orthorhombic Fe4Co3Ni in Pmmm, No. 47
functional: PBEsol+DMFT
maximum PM-phase persistent d-shell moment: 2.315 μ_B
maximum equal-time d-shell moment: 2.619 μ_B

trigonal ruthenium(III) iodide in P-31m, No. 162, neutral V_Ru, 24 atoms/cell
functional: PBEsol+DMFT
maximum PM-phase persistent d-shell moment: 0.683 μ_B
maximum equal-time d-shell moment: 1.554 μ_B

monoclinic NiPtLi12 in P2/m, No. 10
functional: PBEsol+DMFT
maximum PM-phase persistent d-shell moment: 0.079 μ_B
maximum equal-time d-shell moment: 0.872 μ_B
mass enhancement m*/m: 1.072

NbGeAs in P4/nmm, (100) surface, 8.9 Å film
functional: PBEsol+DMFT
maximum PM-phase persistent d-shell moment: 0.265 μ_B
maximum equal-time d-shell moment: 1.784 μ_B
mass enhancement m*/m: 1.149

L12 trinickel aluminide, Au_Al, sublattice concentration 1/8
functional: PBEsol+DMFT
maximum PM-phase persistent d-shell moment: 0.171 μ_B
maximum equal-time d-shell moment: 1.004 μ_B

L10 FeNi
functional: PBEsol+DMFT
maximum PM-phase persistent d-shell moment: 2.063 μ_B
maximum equal-time d-shell moment: 2.491 μ_B

Li3MoO3F3 in R3
functional: PBEsol+DMFT
maximum PM-phase persistent d-shell moment: 0.053 μ_B
maximum equal-time d-shell moment: 1.538 μ_B

hexagonal Ru2B3 in P63/mmc, No. 194
functional: PBEsol+DMFT
maximum PM-phase persistent d-shell moment: 0.064 μ_B
maximum equal-time d-shell moment: 1.513 μ_B

cubic V3P in Pm-3n, No. 223, neutral Vac_P, 32 atoms/cell
functional: PBEsol+DMFT
maximum PM-phase persistent d-shell moment: 0.196 μ_B
maximum equal-time d-shell moment: 1.858 μ_B

monoclinic FeIr2 in P21/m, No. 11, neutral V_Ir (next to 6 Fe and 6 Ir), 24 atoms/cell
functional: PBEsol+DMFT
maximum PM-phase persistent d-shell moment: 1.617 μ_B
maximum equal-time d-shell moment: 2.325 μ_B

orthorhombic SnZnCrSe4 in Imma, No. 74, Ga_Sn, sublattice concentration 1/4
functional: PBEsol+DMFT
maximum PM-phase persistent d-shell moment: 3.501 μ_B
maximum equal-time d-shell moment: 3.689 μ_B

Heusler TaCo2Al, Pd_Al, sublattice concentration 1/8
functional: PBEsol+DMFT
maximum PM-phase persistent d-shell moment: 0.493 μ_B
maximum equal-time d-shell moment: 1.460 μ_B

Co3AsO8 in R-3m
functional: PBEsol+DMFT
maximum PM-phase persistent d-shell moment: 0.650 μ_B
maximum equal-time d-shell moment: 1.427 μ_B

rhombohedral Ti6Co7(10-11) in R-3m, No. 166, 4.0 Å thick film
functional: PBEsol+DMFT
maximum PM-phase persistent d-shell moment: 0.641 μ_B
maximum equal-time d-shell moment: 1.678 μ_B
mass enhancement m*/m: 1.579

trigonal MoVTe4 in P-3m1, No. 164, neutral Vac_Te (site 4 of 4), 36 atoms/cell
functional: PBEsol+DMFT
maximum PM-phase persistent d-shell moment: 0.762 μ_B
maximum equal-time d-shell moment: 1.988 μ_B

V2TiMoS8 in Pmm2
functional: PBEsol+DMFT
maximum PM-phase persistent d-shell moment: 0.680 μ_B
maximum equal-time d-shell moment: 1.836 μ_B

tetragonal Sr2CrTaO6 in I4/m, No. 87
functional: PBEsol+DMFT
remark: not the ground state
maximum PM-phase persistent d-shell moment: 2.890 μ_B
maximum equal-time d-shell moment: 3.039 μ_B

Fe2NiZnN in P4/mmm
functional: PBEsol+DMFT
maximum PM-phase persistent d-shell moment: 1.683 μ_B
maximum equal-time d-shell moment: 2.260 μ_B

orthorhombic Mn2CoAl2B2 in Cmmm, No. 65, Fe_Co, sublattice concentration 1/5
functional: PBEsol+DMFT
maximum PM-phase persistent d-shell moment: 0.437 μ_B
maximum equal-time d-shell moment: 1.866 μ_B

tetragonal La2Co4Ge3As in P4mm, No. 99
functional: PBEsol+DMFT
maximum PM-phase persistent d-shell moment: 0.482 μ_B
maximum equal-time d-shell moment: 1.455 μ_B

hexagonal ScMn6Ge6 in P6/mmm, No. 191, Si_Ge (site 3 of 3), sublattice concentration 1/18
functional: PBEsol+DMFT
maximum PM-phase persistent d-shell moment: 1.843 μ_B
maximum equal-time d-shell moment: 2.575 μ_B

tetragonal ScFeSi(100) in P4/nmm, No. 129, 7.8 Å thick film
functional: PBEsol+DMFT
maximum PM-phase persistent d-shell moment: 0.675 μ_B
maximum equal-time d-shell moment: 1.802 μ_B
mass enhancement m*/m: 1.449

CoPt2Ni in R-3m, (11-20) surface, 4.0 Å film
functional: PBEsol+DMFT
maximum PM-phase persistent d-shell moment: 1.867 μ_B
maximum equal-time d-shell moment: 1.997 μ_B

Ti3MoRuCo in P4mm
functional: PBEsol+DMFT
maximum PM-phase persistent d-shell moment: 0.262 μ_B
maximum equal-time d-shell moment: 1.756 μ_B

tetragonal VMn2Al5 in I4/mmm, No. 139
functional: PBEsol+DMFT
maximum PM-phase persistent d-shell moment: 2.364 μ_B
maximum equal-time d-shell moment: 2.831 μ_B

cubic Nb2CrMn in Fm-3m, No. 225
functional: PBEsol+DMFT
maximum PM-phase persistent d-shell moment: 0.252 μ_B
maximum equal-time d-shell moment: 1.937 μ_B
mass enhancement m*/m: 1.305

Zr5NbPt2 in P-4m2
functional: PBEsol+DMFT
maximum PM-phase persistent d-shell moment: 0.150 μ_B
maximum equal-time d-shell moment: 1.771 μ_B
mass enhancement m*/m: 1.028

trigonal TiMn2O6 in P-31m, No. 162
functional: PBEsol+DMFT
remark: not the ground state
maximum PM-phase persistent d-shell moment: 2.895 μ_B
maximum equal-time d-shell moment: 3.104 μ_B

CoRh4 in I4/m
functional: PBEsol+DMFT
maximum PM-phase persistent d-shell moment: 1.022 μ_B
maximum equal-time d-shell moment: 1.763 μ_B
mass enhancement m*/m: 1.742

tetragonal AgCuTeO(100) in P4/nmm, No. 129, 5.6 Å thick film
functional: PBEsol+DMFT
maximum PM-phase persistent d-shell moment: 0.469 μ_B
maximum equal-time d-shell moment: 0.876 μ_B
mass enhancement m*/m: 2.375

Ru2CoAg in P3m1
functional: PBEsol+DMFT
maximum PM-phase persistent d-shell moment: 0.707 μ_B
maximum equal-time d-shell moment: 1.616 μ_B
mass enhancement m*/m: 1.705

tetragonal MnAg3Se4(100) in I-42m, No. 121, 8.8 Å thick film
functional: PBEsol+DMFT
maximum PM-phase persistent d-shell moment: 3.860 μ_B
maximum equal-time d-shell moment: 3.990 μ_B